DFT results

[LDA] Zr₂Ge [P6̄2m, hexagonal]: DOS near EF (about ±0.4 eV) = 0.773 states/eV per atom
[r2SCAN+SOC] Zr₃Se₄Te₂, point defect S_Te in a sheet, dopant: S, 25%: CBM depth below vacuum = 5.04 eV
[PBEsol] GeSSe, two-dimensional structure: DOS near EF (about ±0.4 eV) = 0.076 states/eV per atom
[PBEsol] Ta3Ru4Al [R-3m], Mn substituting for Ta (8-fold site), 1 in 12: substitution energy = -0.18 eV
[PBEsol] CoSi [R3̄m, rhombohedral]: magnetic moment = 0.24 Bohr magnetons per atom
[PBEsol] PdF₃ [P321, trigonal], (101̄0) face, film 15.6 angstroms in thickness: theoretical band gap = 0.00 eV
[WC] Hg₃SnSe₄ [I4̄2m, tetragonal], (100) face, film 12.5 angstroms in thickness: E_surf = 0.44 J/m2
[PBEsol] MnAuSe4 [P2/m], Cd substituting for Mn, 12.5% Cd: a = 4.901 Å, length of lattice vector b = 3.675 Å, cell parameter along the c axis = 7.000 Å, average distance from the dopant site to its 6 nearest neighbors = 2.755 Å, atomic volume change ΔΩ/Ω0 = 1.241 %
[r2SCAN] Zr₁₂HfMg₃ [P4/mmm, tetragonal], point defect Hfᵢ⁰, supercell of 32 atoms: maximum atomic displacement in the host lattice = 1.256 Å
[HSE06] ordered Mg₀.₅Zn₀.₅Te, (110) thin film, ≈11 Å thick, Te → S substitution at the outermost Te sites: CBM depth below vacuum = 3.53 eV
[r2SCAN] Cu2HgGeS3Se [Cm] (remark: doubtful: the gap is so narrow that the bands may be inverted): harmonic mean of the directional hole effective masses = 0.370 mₑ
[PBEsol] BiAgCaSr [F4̄3m, cubic], point defect Bi_Ca⁰, supercell of 32 atoms (remark: doubtful: the moment doesn't fit the electron count, so bands are partly filled on this k-mesh): total spin moment ms of the cell = 0.623 Bohr magnetons, maximum spin magnetic moment on a single atom = 0.121 Bohr magnetons